Crystal  Space group  System  Theory  Remark  Result
Sr2Bi2O4BrCl  Amm2  -  PBEsol  -  directional harmonic mean hole mass ⟨1/m_h*⟩⁻¹ 2.681 m_e
Si3GeSn2  I-4m2  -  PBEsol  doubtful: the gap is so narrow that the bands may be inverted  directional harmonic mean hole mass ⟨1/m_h*⟩⁻¹ 0.080 m_e
Zn2InGaAl2O8  C2/m  -  PBE+D3(BJ)  doubtful  directional harmonic mean hole mass ⟨1/m_h*⟩⁻¹ 2.145 m_e
Hf3S4Se2  Cm  sheet, 1 layer  PBE+D3(BJ)  -  directional harmonic mean hole mass ⟨1/m_h*⟩⁻¹ 0.215 m_e
ε-indium monoselenide  P-6m2  atomically thin sheet, 2 layers  PBE+D3(BJ)  doubtful  directional harmonic mean hole mass ⟨1/m_h*⟩⁻¹ 2.265 m_e
In2Al3P4As  Imm2  -  PBE  -  directional harmonic mean hole mass ⟨1/m_h*⟩⁻¹ 0.394 m_e
pyrochlore lanthanum hafnate  Fd-3m  -  PBE  -  directional harmonic mean hole mass ⟨1/m_h*⟩⁻¹ 0.746 m_e; largest normal-mode wavenumber at the simulation cell's Brillouin-zone center 727.9 1/cm
CsPbI2Cl  P4/mmm  -  PBE  -  directional harmonic mean hole mass ⟨1/m_h*⟩⁻¹ 0.172 m_e; largest normal-mode wavenumber at the simulation cell's Brillouin-zone center 97.01 1/cm; shear modulus (VRH average) 7.81 GPa; VRH Young's modulus 20.25 GPa; ν_H 0.297; longitudinal wave velocity of the polycrystalline aggregate 2.494 km/s
Cs2Y2Hg2SeS5  Amm2  -  r2SCAN  doubtful  directional harmonic mean hole mass ⟨1/m_h*⟩⁻¹ 0.668 m_e
alpha-vanadium pentoxide  -  atomically thin sheet, 2 layers  PBE+D3(BJ)  doubtful  directional harmonic mean hole mass ⟨1/m_h*⟩⁻¹ 4.755 m_e
CsKPbO3  P21/m  -  LDA  doubtful  directional harmonic mean hole mass ⟨1/m_h*⟩⁻¹ 2.777 m_e
MoSeTe  R3m  -  PBE+D3(BJ)  -  directional harmonic mean hole mass ⟨1/m_h*⟩⁻¹ 1.061 m_e; shear modulus (VRH average) 37.35 GPa; VRH Young's modulus 90.95 GPa; elastic constant C11 158.7 GPa; elastic constant C12 37.02 GPa
α-lithium nitride  -  -  r2SCAN+D3(BJ)  -  directional harmonic mean hole mass ⟨1/m_h*⟩⁻¹ 1.344 m_e
ScInAlGaO6  R3  -  PBEsol  doubtful  directional harmonic mean hole mass ⟨1/m_h*⟩⁻¹ 1.555 m_e
Pb8Se3STe4  R-3m  -  PBEsol  -  directional harmonic mean hole mass ⟨1/m_h*⟩⁻¹ 0.099 m_e; mixing energy relative to Pb2SeTe and Pb2STe in the R-3m structure 1.919 meV per atom
PtPdSe2S2  Pc  -  GLLB-SC  -  directional harmonic mean hole mass ⟨1/m_h*⟩⁻¹ 0.696 m_e
AlIn2GaO6  R3  -  PBE  doubtful  directional harmonic mean hole mass ⟨1/m_h*⟩⁻¹ 1.654 m_e
SnGe2SiO8  Imm2  -  r2SCAN+D3(BJ)  -  directional harmonic mean hole mass ⟨1/m_h*⟩⁻¹ 1.346 m_e
boron nitride  P-6m2  atomically thin sheet, 2 layers  GLLB-SC  -  directional harmonic mean hole mass ⟨1/m_h*⟩⁻¹ 2.998 m_e
In2Ga2Se3S  -  atomically thin sheet  PBEsol+D3  doubtful  directional harmonic mean hole mass ⟨1/m_h*⟩⁻¹ 0.297 m_e
Nb2SeS3Br4  Cm  -  rev-vdW-DF2  -  directional harmonic mean hole mass ⟨1/m_h*⟩⁻¹ 1.803 m_e
Na2Sb2TeSe3  Pm  -  PBEsol  doubtful  directional harmonic mean hole mass ⟨1/m_h*⟩⁻¹ 0.630 m_e
Ga2BAl3As6  P31m  -  PBEsol  -  directional harmonic mean hole mass ⟨1/m_h*⟩⁻¹ 0.184 m_e; shear modulus (VRH average) 45.73 GPa; VRH Young's modulus 114.8 GPa; largest normal-mode wavenumber at the simulation cell's Brillouin-zone center 577.9 1/cm; mixing energy relative to GaAlAs2 and BAlAs2 in the P3m1 structure -28.28 meV per atom
Mg3Zn2O5  C2/m  -  PBE  doubtful  directional harmonic mean hole mass ⟨1/m_h*⟩⁻¹ 1.536 m_e
Cs2Ge2I3Br3  Cm  -  LDA  doubtful: the gap is so narrow that the bands may be inverted  directional harmonic mean hole mass ⟨1/m_h*⟩⁻¹ 0.036 m_e
GeSb2Se4  R3m  -  r2SCAN+rVV10  -  directional harmonic mean hole mass ⟨1/m_h*⟩⁻¹ 0.152 m_e
ZrMo2O8  P-3m1  sheet, 1 layer  r2SCAN+D3(BJ)  doubtful  directional harmonic mean hole mass ⟨1/m_h*⟩⁻¹ 5.878 m_e
In3GaP4  P-43m  -  rSCAN  -  directional harmonic mean hole mass ⟨1/m_h*⟩⁻¹ 0.196 m_e
YLaSiGeO7  P1  -  r2SCAN  doubtful  directional harmonic mean hole mass ⟨1/m_h*⟩⁻¹ 2.995 m_e
InGaS2  R3m  -  r2SCAN+D4  -  directional harmonic mean hole mass ⟨1/m_h*⟩⁻¹ 0.354 m_e
SnCN2H5I2Br  Pm  -  GLLB-SC  -  directional harmonic mean hole mass ⟨1/m_h*⟩⁻¹ 0.092 m_e
HfZrGe2O8  I-4  -  PBE  doubtful  directional harmonic mean hole mass ⟨1/m_h*⟩⁻¹ 1.473 m_e